Formula & Symmetry & Method & ΔH$_f$ [eV/atom] & experimental value \\
\hline
InMnSr$_{2}$S$_{5}$ & Cmc2$_{1}$ & r2SCAN meta-GGA & -1.50 & - \\
TlNpNbO6 & P-31c & r2SCAN meta-GGA & -2.57 & - \\
NiErGe$_{3}$ & Cmmm & r2SCAN meta-GGA & -0.59 & - \\
Ag$_3$Ca$_2$La & P4/mmm & r2SCAN meta-GGA & -0.28 & - \\
Ca$_3$Ga$_2$Si$_2$ & C2/m & r2SCAN meta-GGA & -0.55 & - \\
AlCo$_3$O$_6$ & C2/m & r²SCAN+U & -1.66 & - \\
Br$_3$LiPu & P2$_1$/m & r²SCAN+rVV10 & -1.73 & - \\
PtTi & P2$_1$/m & r2SCAN meta-GGA & -1.01 & - \\
CoF3 & I4/mcm & r²SCAN+U & -2.11 & CoF3 (R-3c): formation enthalpy = -790 kJ/mol (298 K) \\
CMg$_2$NTi$_4$ & P$\bar{3}$m1 & r2SCAN meta-GGA & -0.78 & - \\
Cs3NbCl7 & P4/mbm & r²SCAN+rVV10 & -2.07 & - \\
CuFeRh & I4mm & r2SCAN meta-GGA & -0.07 & - \\
Rb2Y2UTe6 & C2/m & r²SCAN+rVV10 & -1.46 & - \\
Ba$_2$NRh$_2$Sn$_2$ & C2/m & r2SCAN meta-GGA & -0.65 & - \\
GaLaPt$_2$ & Pnma & r2SCAN meta-GGA & -1.12 & - \\
C$_{32}$H$_{34}$Cl$_4$O$_6$W$_2$ & P$\bar{1}$ & r²SCAN+rVV10 & -0.18 & - \\
AuBr$_6$K$_2$Sb & P1 & r²SCAN+rVV10 & -1.05 & - \\
CsTl2CuBr5 & I4/mcm & r²SCAN+rVV10 & -1.02 & - \\
HgLiPS$_4$ & I$\bar{4}$ & r2SCAN meta-GGA & -0.58 & - \\
Au$_2$Ba$_8$Ge & Cm & r2SCAN meta-GGA & -0.40 & - \\
CuLa$_2$Ni & P2$_1$/m & r2SCAN meta-GGA & -0.21 & - \\
CSc$_5$Se$_4$ & I4/m & r2SCAN meta-GGA & -1.65 & - \\
AlAu$_3$Pd$_4$ & I4/mmm & r2SCAN meta-GGA & -0.37 & - \\
C$_6$H$_{10}$HgO$_2$ & P2$_1$/c & r²SCAN+rVV10 & -0.26 & - \\
BiGa$_2$La & P4/mmm & r²SCAN+rVV10 & -0.54 & - \\
Fe$_{17}$Ni$_{12}$ & I$\bar{4}$3m & r2SCAN meta-GGA & -0.01 & - \\
Sc2Ir & Fd-3m & r2SCAN meta-GGA & -0.80 & - \\
CrNiRb$_2$Se$_4$ & Fddd & r²SCAN+rVV10 & -0.86 & - \\
Mn$_7$N$_{10}$Sr & Pc & r2SCAN meta-GGA & -0.30 & - \\
Au$_2$RhZr & P4/nmm & r2SCAN meta-GGA & -0.63 & - \\
Ag2PbGeF8 & P2/m & r2SCAN meta-GGA & -2.13 & - \\
Al$_2$Co$_2$Si & P$\bar{3}$m1 & r2SCAN meta-GGA & -0.45 & - \\